Calculated properties

Task: estimate the r2SCAN result for an In atom (with a share of the trapped electrons; neighbours O at 2.16, 2.17, 2.21 and 2.25 Å; nearest metal Zn at 2.62 Å; 2.85 Å from the defect) at interstitial H (charge -1; as a hydroxyl; nearest metals Zn at 2.4 Å, Zn at 2.4 Å, Zn at 2.6 Å, In at 2.9 Å and In at 3.0 Å) in a-InGaZnO (In:Ga:Zn = 2:1:2) (remark: not checked against measurements; a learned potential made the glass; it may ionize in a larger cell; metals trap two of the electrons, and in HSE06 such forms are almost never as stable as charge +1; includes a lasting rearrangement of the glass; without the cell's charged background, about 0.2 eV higher per unit of positive charge; with the core hole its sign may differ).
Answer: initial-state In 1s binding-energy shift (relative to its element's mean in the defect-free film) -0.06 eV and initial-state In 1s binding-energy shift (relative to the same atom without the defect) -0.22 eV

Q: What does r2SCAN give for an In atom (neighbours O at 2.15, 2.16, 2.16, 2.28 and 2.35 Å; H at 1.93 Å; nearest metal Ga at 3.14 Å; 1.93 Å from the defect) at an O vacancy holding two H (charge +2; as one H on metal and a hydroxyl; the missing O was bonded to 4 In; nearest metals In at 2.1 Å, In at 2.3 Å, In at 2.6 Å, In at 2.6 Å and In at 3.3 Å) in amorphous In-Ga-Zn oxide (In:Ga:Zn = 4:2:3) (remark: not checked against measurements; a learned potential made the glass; without the cell's charged background, about 0.2 eV higher per unit of positive charge; with the core hole its sign may differ)?
A: The initial-state In 1s binding-energy shift (relative to its element's mean in the defect-free film) is 0.40 eV and the initial-state In 1s binding-energy shift (relative to the same atom without the defect) is 0.41 eV.

Task: estimate the r2SCAN result for an In atom (bonded to 6 O; 3.81 Å from the defect) at an O vacancy holding one H (charge -1; as H on metal; the missing O was bonded to 3 In and 1 Zn; nearest metals In at 1.7 Å, In at 2.3 Å, In at 2.5 Å, In at 2.5 Å and Zn at 3.5 Å) in amorphous indium zinc oxide with an atomic In:Zn ratio of 1:1 (remark: not checked against measurements; a learned potential made the glass; it may ionize in a larger cell; metals trap two of the electrons, and in HSE06 such forms are almost never as stable as charge +1; without the cell's charged background, about 0.2 eV higher per unit of positive charge; with the core hole its sign may differ).
Answer: initial-state In 1s binding-energy shift (relative to its element's mean in the defect-free film) -0.03 eV and initial-state In 1s binding-energy shift (relative to the same atom without the defect) 0.02 eV

Q: What does r2SCAN give for an In atom (bonded to 6 O; 3.44 Å from the defect) at interstitial H (charge -1; as a hydroxyl; nearest metals In at 2.6 Å, Ga at 2.7 Å, In at 2.7 Å, In at 3.1 Å and Zn at 3.2 Å) in a-InGaZnO (In:Ga:Zn = 10:1:1) (remark: not checked against measurements; a learned potential made the glass; metals trap two of the electrons, and in HSE06 such forms are almost never as stable as charge +1; includes a lasting rearrangement of the glass; without the cell's charged background, about 0.2 eV higher per unit of positive charge; with the core hole its sign may differ)?
A: The initial-state In 1s binding-energy shift (relative to its element's mean in the defect-free film) is 0.14 eV and the initial-state In 1s binding-energy shift (relative to the same atom without the defect) is -0.23 eV.

Q: What does r2SCAN give for an In atom (bonded to 6 O; 2.58 Å from the defect) at interstitial H (charge -1; as a hydroxyl; nearest metals In at 2.4 Å, In at 2.6 Å, In at 2.6 Å, Ga at 2.7 Å and In at 3.0 Å) in amorphous In-Ga-Zn oxide (In:Ga:Zn = 5:1:3) (remark: not checked against measurements; a learned potential made the glass; the structure isn't a minimum in HSE06; it may ionize in a larger cell; metals trap two of the electrons, and in HSE06 such forms are almost never as stable as charge +1; without the cell's charged background, about 0.2 eV higher per unit of positive charge; with the core hole its sign may differ)?
A: The initial-state In 1s binding-energy shift (relative to its element's mean in the defect-free film) is 0.51 eV and the initial-state In 1s binding-energy shift (relative to the same atom without the defect) is 0.17 eV.

Q: What does r2SCAN give for an In atom (bonded to 5 O; to 6 O without the defect; 2.24 Å from the defect) at an O vacancy (charge +2; the missing O was bonded to 4 In; nearest metals In at 1.8 Å, In at 2.2 Å, In at 2.2 Å, In at 2.8 Å and In at 3.6 Å) in a-InGaZnO (In:Ga:Zn = 5:1:6) (remark: not checked against measurements; a learned potential made the glass; includes a lasting rearrangement of the glass; without the cell's charged background, about 0.2 eV higher per unit of positive charge; with the core hole its sign may differ)?
A: The initial-state In 1s binding-energy shift (relative to its element's mean in the defect-free film) is 0.27 eV and the initial-state In 1s binding-energy shift (relative to the same atom without the defect) is 0.20 eV.

Task: estimate the r2SCAN result for an In atom (neighbours O at 2.03, 2.04, 2.07 and 2.25 Å; nearest metal Ga at 3.25 Å) in a-InGaZnO$_4$ (low density, 4.75 g/cc) (defect-free quenched configuration #3) (remark: not checked against measurements; a learned potential made the glass).
Answer: initial-state In 1s binding-energy shift (relative to its element's mean in the defect-free film) 0.42 eV

Task: estimate the r2SCAN result for an In atom (with a share of the trapped electrons; neighbours O at 2.06, 2.16, 2.27 and 2.47 Å; nearest metal In at 2.80 Å; 3.88 Å from the defect) at interstitial H (charge -1; as a hydroxyl; nearest metals In at 2.7 Å, In at 2.7 Å, In at 2.7 Å, In at 2.8 Å and In at 2.9 Å) in amorphous indium gallium oxide with an atomic In:Ga ratio of 3:1 (remark: not checked against measurements; a learned potential made the glass; it may ionize in a larger cell; metals trap two of the electrons, and in HSE06 such forms are almost never as stable as charge +1; without the cell's charged background, about 0.2 eV higher per unit of positive charge; with the core hole its sign may differ).
Answer: initial-state In 1s binding-energy shift (relative to its element's mean in the defect-free film) 0.14 eV and initial-state In 1s binding-energy shift (relative to the same atom without the defect) -0.15 eV